Crystal, Symmetry, Case, Method, Remark, Result
Ir2SnGeTe8, P-1, -, HSE, -, theoretical band gap 0.0 eV
Nb2W3Mo4, P-3m1, under biaxial strain of -0.5% in the (0001) plane, GGA-PBEsol, -, "density of states within about 0.2 eV of the Fermi level 0.485 states/eV per atom; energy relative to the unstrained cell 0.885 meV/atom; mean in-plane stress, positive in tension -2.069 GPa"
Co2HfGa, P4/mmm, under biaxial strain of -1.5% in the (001) plane, WC, -, density of states within about 0.2 eV of the Fermi level 0.554 states/eV per atom; mean Fermi velocity 3.418 10⁵ m/s
PbSnS2, R-3m, -, HISS, -, theoretical smallest direct gap 0.392 eV
Ag2CdGeS2Se2, Fmm2, constrained to the Ag2CdSiS2Se2 lattice, GGA-PBEsol, doubtful: the gap is so narrow that the bands may be crossed or inverted, theoretical smallest direct gap 0.098 eV
Ir2Cu2Ni, C2/m, -, AM05, -, density of states within about 0.2 eV of the Fermi level 0.920 states/eV per atom; largest spin moment on one atom 0.079 μB
CuHg2AlS4, I-4, -, GGA-PBEsol, doubtful: the gap is so narrow that the bands may be inverted, mean electron mass 0.05 m_e
Ba2Cd3AgGe4, C222, -, r2SCAN+SOC, -, volume 24 Å³/atom
ZnAlBiTe, R3m, -, DFT-LDA, -, energy of formation -0.1 eV/atom
SrCu2Se2, P-3m1, -, SevenNet-0 (machine-learned potential), -, volume 21 Å³/atom
VRuAgAu, Pmmm, -, r²SCAN, doubtful, volume 15 Å³/atom
Be2ZnCdTe4, Pm, -, HSE, -, theoretical smallest direct gap 2.502 eV
VInBiF6, P3, -, TASK, -, net moment 0.3 μB/atom
Ca3Zn, Pm-3m, on the lattice of Ca3Mg, GGA-PBEsol, without LO-TO splitting, top optical phonon 192 cm-1
ScSbO3, R3m, -, r²SCAN, -, volume 15 Å³/atom
YScIn2N4, P4/mmm, +3.6% biaxial strain in the (001) plane, WC, -, theoretical band gap 0.0 eV